We ran r2SCAN+rVV10 with HSE06 band edges on Fm-3m KF(100) on I-42d AgAlS2(101) and found that its valence-band offset (KF minus AgAlS₂) is -2.03 eV and its conduction-band offset (KF minus AgAlS₂) is 3.18 eV.

When F-43m InSb(110) on F-43m BAs(110) is calculated with r2SCAN+rVV10 with HSE06 band edges, the valence-band offset (InSb minus BAs) is 0.0783 eV and the conduction-band offset (InSb minus BAs) is -1.59 eV.

We ran r2SCAN+rVV10 with HSE06 band edges on the tetragonal AuI(001)/cubic GaAs(110) heterointerface and found that its valence-band offset (AuI minus GaAs) is -0.0586 eV and its conduction-band offset (AuI minus GaAs) is 0.737 eV.

We ran r2SCAN+rVV10 with HSE06 band edges on the cubic MgAl₂O₄(110)/cubic BAs(110) heterointerface and found that its valence-band offset (MgAl₂O₄ minus BAs) is -4.23 eV and its conduction-band offset (MgAl₂O₄ minus BAs) is 1.29 eV.

When Fm-3m NaF(100) on R-3m RbNdO2(0001) is calculated with r2SCAN+rVV10 with HSE06 band edges (remark: 4f levels left out), the valence-band offset (NaF minus RbNdO₂) is -5.77 eV and the conduction-band offset (NaF minus RbNdO₂) is -1.72 eV.

We ran r2SCAN+rVV10 with HSE06 band edges on the monoclinic SrGa₄O₇(100)/tetragonal ScPO₄(110) heterointerface and found that its valence-band offset (SrGa₄O₇ minus ScPO₄) is 0.695 eV and its conduction-band offset (SrGa₄O₇ minus ScPO₄) is -1.64 eV.

When the cubic KF(100)/hexagonal BeO(10-10) heterointerface is calculated with r2SCAN+rVV10 with HSE06 band edges, the valence-band offset (KF minus BeO) is -1.74 eV and the conduction-band offset (KF minus BeO) is -2.94 eV.

We ran r2SCAN+rVV10 with HSE06 band edges on the tetragonal LaOCl(001)/tetragonal BaHfN₂(001) heterointerface and found that its valence-band offset (LaOCl minus BaHfN₂) is -4.71 eV and its conduction-band offset (LaOCl minus BaHfN₂) is -1.25 eV.

When the orthorhombic SrHfO₃(010)/cubic InP(100) heterointerface, coincidence cell 2 is calculated with r2SCAN+rVV10 with HSE06 band edges, the valence-band offset (SrHfO₃ minus InP) is -1.99 eV and the conduction-band offset (SrHfO₃ minus InP) is 2.37 eV.

We ran r2SCAN+rVV10 with HSE06 band edges on the cubic ZnS(110)/monoclinic La₂Si₂O₇(011) heterointerface and found that its valence-band offset (ZnS minus La₂Si₂O₇) is 1.20 eV and its conduction-band offset (ZnS minus La₂Si₂O₇) is -2.35 eV.

We ran r2SCAN+rVV10 with HSE06 band edges on the tetragonal Ca₄Sb₂O(001)/cubic Ca₃BiN(110) heterointerface and found that its valence-band offset (Ca₄Sb₂O minus Ca₃BiN) is -1.41 eV and its conduction-band offset (Ca₄Sb₂O minus Ca₃BiN) is -0.752 eV.

When the cubic KZnF₃(110)/tetragonal BaTiO₃(110) heterointerface, coincidence cell 2 is calculated with r2SCAN+rVV10 with HSE06 band edges, the valence-band offset (KZnF₃ minus BaTiO₃) is -1.74 eV and the conduction-band offset (KZnF₃ minus BaTiO₃) is 1.35 eV.

When the cubic ScF₃(110)/hexagonal MoS₂(0001) heterointerface is calculated with r2SCAN+rVV10 with HSE06 band edges, the valence-band offset (ScF₃ minus MoS₂) is -6.90 eV and the conduction-band offset (ScF₃ minus MoS₂) is 0.451 eV.

We ran r2SCAN+rVV10 with HSE06 band edges on the cubic NaBr(110)/rhombohedral CsGeI₃(11-20) heterointerface and found that its valence-band offset (NaBr minus CsGeI₃) is -1.76 eV and its conduction-band offset (NaBr minus CsGeI₃) is 2.51 eV.

When the tetragonal ZrO₂(101)/trigonal MgCl₂(0001) heterointerface is calculated with r2SCAN+rVV10 with HSE06 band edges, the valence-band offset (ZrO₂ minus MgCl₂) is 1.27 eV and the conduction-band offset (ZrO₂ minus MgCl₂) is -0.0404 eV.

When the orthorhombic SrCO₃(001)/trigonal Sm₂O₂Se(01-11) heterointerface is calculated with r2SCAN+rVV10 with HSE06 band edges (remark: 4f levels left out), the valence-band offset (SrCO₃ minus Sm₂O₂Se) is -2.37 eV and the conduction-band offset (SrCO₃ minus Sm₂O₂Se) is 1.06 eV.

We ran r2SCAN+rVV10 with HSE06 band edges on the cubic CaF₂(111)/rhombohedral Al₄C₃(0001) heterointerface and found that its valence-band offset (CaF₂ minus Al₄C₃) is -6.12 eV and its conduction-band offset (CaF₂ minus Al₄C₃) is 1.23 eV.

When the trigonal MgCl₂(0001)/orthorhombic Y₃TaO₇(110) heterointerface is calculated with r2SCAN+rVV10 with HSE06 band edges, the valence-band offset (MgCl₂ minus Y₃TaO₇) is -0.591 eV and the conduction-band offset (MgCl₂ minus Y₃TaO₇) is 1.34 eV.

When P-6m2 GaSe(0001) on P-3m1 Tm2O2S(0001), fit 2 is calculated with r2SCAN+rVV10 with HSE06 band edges (remark: 4f levels left out), the valence-band offset (GaSe minus Tm₂O₂S) is 0.426 eV and the conduction-band offset (GaSe minus Tm₂O₂S) is -1.93 eV.

When the GaSe(0001) (P6₃/mmc)/orthorhombic Cu₂HgSiS₄(010) heterointerface is calculated with r2SCAN+rVV10 with HSE06 band edges, the valence-band offset (GaSe minus Cu₂HgSiS₄) is 0.401 eV and the conduction-band offset (GaSe minus Cu₂HgSiS₄) is 0.555 eV.

We ran r2SCAN+rVV10 with HSE06 band edges on the rhombohedral GaF₃(01-12)/monoclinic InTaO₄(010) heterointerface and found that its valence-band offset (GaF₃ minus InTaO₄) is -2.62 eV and its conduction-band offset (GaF₃ minus InTaO₄) is -0.216 eV.

We ran r2SCAN+rVV10 with HSE06 band edges on Fm-3m CaF2(111) on Pmn21 Cu2MgSiSe4(010) and found that its valence-band offset (CaF₂ minus Cu₂MgSiSe₄) is -4.54 eV and its conduction-band offset (CaF₂ minus Cu₂MgSiSe₄) is 2.84 eV.

We ran r2SCAN+rVV10 with HSE06 band edges on Pm-3m KMgF3(100) on P-4m2 AlInP2(001) [zincblende (100)] and found that its valence-band offset (KMgF₃ minus AlInP₂) is -4.14 eV and its conduction-band offset (KMgF₃ minus AlInP₂) is 3.47 eV.

When Fdd2 Au2O3(010) on C2221 BaNb2O6(010) is calculated with r2SCAN+rVV10 with HSE06 band edges, the valence-band offset (Au₂O₃ minus BaNb₂O₆) is 1.68 eV and the conduction-band offset (Au₂O₃ minus BaNb₂O₆) is -0.166 eV.